DFT results

| Formula | Space group | System | Method | Remark | ¹⁷O A-tensor eigenvalue of smallest magnitude [MHz] | ¹⁷O principal hyperfine coupling constant (middle by magnitude) [MHz] | Oxygen-17 hyperfine interaction tensor eigenvalue farthest from zero [MHz] | Core contribution to the ¹⁷O Fermi contact term [MHz] |
|---|---|---|---|---|---|---|---|---|
| monoclinic HfO2 | P21/c | Cr on Hf's site, charge 0, spin 1, about C1 symmetry, nucleus: O with 1 Cr at 1.81 Å and 2 Hf at 2.21 to 2.23 Å, 1.81 Å from the atom with the most spin | HSE06 | - | -6.52 | 8.79 | 17.6 | -4.85 |
| B4 zinc oxide | - | (Cu_Zn + N_O) complex, charge +2, spin 1, about Cs symmetry, nucleus: O with 1 Cu at 1.85 Å and 3 Zn at 1.96 to 2.00 Å, 2.99 Å from the atom with the most spin, mean of 2 alike | HSE06 | - | -4.45 | -4.62 | -24.6 | 5.18 |
| quartz (silica) | P3_221 | (F_O + F_O) complex, charge +1, spin 1/2, about C1 symmetry, nucleus: O with 2 Si at 1.59 to 1.63 Å, 1.59 Å from the atom with the most spin, the higher in isotropic coupling's size of 2 such | HSE06 | this charge is never the stable one | -34.4 | -35.0 | -76.3 | 10.5 |
| α-alumina | R-3c | Al_i, charge +2, spin 1/2, about C3 symmetry, nucleus: O with 4 Al at 1.85 to 1.97 Å, 4.34 Å from the atom with the most spin, mean of 3 alike | HSE06 | this charge is never the stable one | -6.23 | -6.27 | -8.21 | 0.30 |
| ordered Hf0.5Zr0.5O2 | Pc | N_O, polar orthorhombic phase, Hf and Zr in alternate (001) planes, charge +2, spin 1/2, on the O site with 2 Hf and 1 Zr at a mean 2.11 Å, about C1 symmetry, nucleus: O with 1 N at 1.38 Å, 2 Hf at 2.21 to 2.29 Å and 1 Zr at 2.45 Å, 1.38 Å from the atom with the most spin | HSE06 | - | 10.3 | 13.9 | -63.8 | 19.0 |
| β-gallium oxide | - | Mg_Ga, charge +1, spin 1, on the Ga site with 6 O at a mean 2.00 Å, about C1 symmetry, nucleus: O with 3 Ga at 1.90 to 2.05 Å, 4.64 Å from the atom with the most spin | HSE06 | - | -3.17 | -3.26 | -99.5 | 27.6 |
| tetragonal germanium dioxide | - | Vac_Ge, charge -3, spin 1/2, about C1 symmetry, nucleus: O with 2 Ge at 1.91 to 1.92 Å, with the most spin | HSE06 | - | 80.1 | 84.2 | -317 | 113 |
| monoclinic zirconia | P2_1/c | Fe_Zr, charge 0, spin 2, about C1 symmetry, nucleus: O with 1 Fe at 2.02 Å and 3 Zr at 2.19 to 2.54 Å, 2.02 Å from the atom with the most spin | HSE06 | the ground state is unsure | -1.30 | -6.00 | -7.31 | 0.08 |
| InGaZnO4 | P2/m | N on O's site, Ga and Zn ordered in rows, charge +1, spin 1, on the O site with 2 Ga and 2 Zn at a mean 1.99 Å, about Cs symmetry, nucleus: O with 2 Ga at 1.88 to 1.94 Å and 1 Zn at 2.05 Å, 2.83 Å from the atom with the most spin, mean of 2 alike | HSE06 | this charge is never the stable one | -1.09 | -1.91 | -16.1 | 4.27 |
| bixbyite In2O3 | Ia-3 | Zn on In's site next to interstitial H, charge +1, spin 1/2, on the In site with 6 O at a mean 2.19 Å, about C1 symmetry, nucleus: O with 4 In at 2.14 to 2.29 Å, 2.66 Å from the atom with the most spin | HSE06 | - | 3.28 | 3.70 | -44.3 | 13.7 |